Simulation summary

## gas-phase dissociative ionization e⁻ + AsCl2(OEt) → AsCl(OEt)⁺ + Cl + 2 e⁻
PBE0-D3(BJ)//ωB97X-D3(BJ) results
remark: not checked against measurements
minimum energy thermochemically required for the reaction at 0 K: 11.05 eV

## a-SiO2 (4.1 OH/nm²), N atom (in C11H24HfN3; bonded to 2 C and Hf; one of 2 alike) of reacted HfCp(NMe2)3 (turned into C11H24HfN3 (with H from the slab, on O)), adsorbate coverage of 0.69 per nm²
r2SCAN ΔSCF on r2SCAN+rVV10 geometries results
remark: not checked against measurements; one small patch, and a learned potential made the glass; the surface is metastable, as it has a lower form; other products may be lower
BE(N 1s) − BE(N 1s of N bound to 2 C and one Hf in gas-phase HfCp(NMe2)3): -0.18 eV
initial-state contribution to the N 1s core-level shift relative to N bonded to 2 C and Hf in gas-phase HfCp(NMe2)3: 0.45 eV
relaxation contribution to the N 1s XPS chemical shift relative to nitrogen bonded to 2 C and one Hf in gas-phase tris(dimethylamido)cyclopentadienylhafnium: -0.63 eV

## short-circuited capacitor of tetragonal P4mm KNbO3(001) with Ni-terminated NiAl(001) electrodes, abrupt interfaces, CsCl-type NiAl strained to match a single-domain, NbO2-terminated film of 17 cation planes
r2SCAN+rVV10 results
remark: this method missed its lab check; sensitive to the k-mesh; carriers spilled into the film in r2SCAN+rVV10, so barriers and fields reflect a pinned band edge, not the interface; includes any change in the interface's bonding
electron barrier change ΔΦn upon polarization switching (away from the electrode minus toward it): 0.40 eV
electron barrier change ΔΦn upon switching, scaled to the thick-film limit (polarization away from the electrode minus toward it): 0.50 eV
effective interfacial screening length: 0.059 Å

## low-density non-crystalline InGaZnO4 (mass density 4.75 g/cm³), O atom (bonded to 2 In and 1 Zn; 3.91 Å from the defect) at an O vacancy (charge +2; the missing O was bonded to 2 In and 1 Ga; nearest metals In at 2.1 Å, In at 2.3 Å, Ga at 2.7 Å, Ga at 3.3 Å and Ga at 3.9 Å)
DFT (r2SCAN) results
remark: not checked against measurements; a learned potential made the glass; without the cell's charged background, about 0.2 eV higher per unit of positive charge; with the core hole its sign may differ
initial-state ΔBE(O 1s) vs. the O mean in the defect-free film: -0.18 eV
change in the atom's initial-state O 1s binding energy on introducing the defect: -0.07 eV

## wurtzite GaN with Sc on 8.33% of the cation sites, (0001) film at +3% biaxial strain, one quasi-random Ga44Sc4N48 cell, uniform polarization reversal through the layered hexagonal structure
r2SCAN+rVV10 results
remark: this method missed its lab check; real films switch at far lower fields
homogeneous-switching coercive field from the path's steepest slope, forward: 29.8 MV/cm
homogeneous-switching coercive field from the path's steepest slope, backward: 29.8 MV/cm

## formation of ScBr2 and SiH3Br from ScBr3 and SiH3 via gas-phase abstraction
ωB97M-V//ωB97X-D3(BJ) results
remark: this method missed its lab check on transition metals' reaction enthalpies
ΔH of reaction at 298 K: 18.2 kJ mol⁻¹
ΔrG(100 °C, 1 bar): 19.4 kJ mol⁻¹
ΔrG(200 °C, 1 bar): 19.6 kJ mol⁻¹
ΔrG(300 °C, 1 bar): 19.7 kJ mol⁻¹
ΔrG(400 °C, 1 bar): 19.8 kJ mol⁻¹

## short-circuited TaN(111)/Al0.67Sc0.33N(0001)/TaN(111) capacitor with a wurtzite film and Ta-terminated electrodes, idealized single-domain stack with sharp interfaces, film of 8 cation planes with minority cations ordered in zigzag chains, its in-plane lattice imposed on TaN (NaCl prototype)
r2SCAN+rVV10 results
remark: not checked against measurements
minor principal strain imposed on the electrode to fit the film (positive in tension): 4.9 %
principal strain ε_max of the electrode constrained to the film lattice (negative if compressive): 5.4 %

## a-HfO2 (6.7 OH/nm²), reaction Hf(NMe2)4 → HfC8H24N4(H)* (in which the surface's O-H bond parts, with what it took from the surface in brackets; Hf(NMe2)4 = tetrakis(dimethylamido)hafnium) at a full inhibitor layer of (diethylamino)trimethylsilane (bound by SiMe3(NEt2) + H* → SiC3H9* + C4H11N; 2.5 per nm²), less one molecule per cell,, cell footprint 1.19 nm²
r2SCAN+rVV10 results
remark: one patch of a glass that a learned potential made
dTS(N–H), reacting atoms: 1.35 Å
dTS(O–H), reacting atoms: 1.18 Å

## Ga vacancy with extra H near the interface of a-HfO2 deposited on a-InGa3Zn2O8, 3.0 Å into the a-InGa3Zn2O8 from interface 1
hybrid DFT (HSE06) results
remark: one site in one model; includes a wider rearrangement of the stack; the passivant doesn't stay bonded at the defect; its depth differs with its charge; not checked against measurements
E_bind (> 0 if bound) relative to interstitial H 4.9 Å into amorphous InGa3Zn2O8, EF at mid-gap (a-InGa3Zn2O8): 0.09 eV

## Pca2₁ Hf0.5Zr0.5O2 with 3.12% Ba on cation sites, compensated by vacancies on 1.56% of O sites, (111) film, in-plane biaxial strain +3%, a single quasi-random Zr16Hf15BaO63 configuration
r2SCAN+rVV10 results
mean Born effective charge on Ba atoms: 2.82 e
mean Born effective charge on Hf atoms: 5.24 e
mean Born effective charge on Zr atoms: 5.29 e
mean Born effective charge on O atoms: -2.64 e

## silicon-doped Pca2_1 ZrO2 (6.25% of cation sites) with the dopants filling neighbouring cation planes perpendicular to the polar c axis successively, at zero stress, Zr30Si2O64 supercell without domain walls, tensor axes: 1 long axis, 3 along P (P = 0 in fluorite)
r2SCAN+rVV10 results
remark: not checked against measurements
piezoelectric tensor element e33: -1.56 C m⁻²
piezoelectric tensor element e31: -1.51 C m⁻²
piezoelectric tensor element e32: -2.12 C m⁻²
piezoelectric tensor element e15: -0.21 C m⁻²
piezoelectric tensor element e24: 0.76 C m⁻²

## alpha-aluminium oxide, diffusion of interstitial Zr, path: the lowest for long-range travel along one line, charge +2
DFT (r2SCAN) results
remark: not checked against measurements
Em: 2.85 eV

## an isolated pair of neutral Zr and Ba atoms, lowest electronic state found, spin-unrestricted
scalar-relativistic r2SCAN results
total spin squared ⟨S²⟩ at an interatomic distance of 0.35 Å: 0.00
total spin squared ⟨S²⟩ at an interatomic distance of 0.4 Å: 0.00
total spin squared ⟨S²⟩ at an interatomic distance of 0.45 Å: 2.00
total spin squared ⟨S²⟩ at an interatomic distance of 0.5 Å: 6.01
total spin squared ⟨S²⟩ at an interatomic distance of 0.6 Å: 0.00
total spin squared ⟨S²⟩ at an interatomic distance of 0.7 Å: 2.31

## gas-phase reaction between WOF4 and H2O yielding the addition product W(OH)2F4
transition-state theory with Eckart tunneling on PW6B95-D3(BJ)//ωB97X-D3(BJ) (ωB97X-V for some structures) results
remark: not checked against measurements; may be far slower at low pressure
common logarithm of the high-pressure limiting rate coefficient in cm³ molecule⁻¹ s⁻¹ at 100 °C: -22.4
common logarithm of the high-pressure limiting rate coefficient in cm³ molecule⁻¹ s⁻¹ at 200 °C: -20.6
common logarithm of the high-pressure limiting rate coefficient in cm³ molecule⁻¹ s⁻¹ at 300 °C: -19.3
common logarithm of the high-pressure limiting rate coefficient in cm³ molecule⁻¹ s⁻¹ at 400 °C: -18.3

## Mg in place of Al paired with O in place of N at the 180° domain wall on (11-20) in wurtzite AlN, the armchair inversion boundary, charge 0, defect at (0.333, 0.667, 0) and (-0.333, 0.333, 0) of the non-polar parent's cell, one defect per 107 Å² of wall
LDA on r2SCAN+rVV10 geometries results
remark: not checked against measurements
binding energy of the defect to the domain wall, positive for attraction: 0.110 eV
absolute domain-to-domain energy difference of the defect: 0.000 eV

## dissociation of SiF2I* into SiFI* and F* on Si-terminated hexagonal MoSi2(10-11)
r2SCAN+rVV10//rev-vdW-DF2 results
remark: the same calculation in rev-vdW-DF2 missed its lab check
transition-state energy relative to the adsorbed reactant: 0.28 eV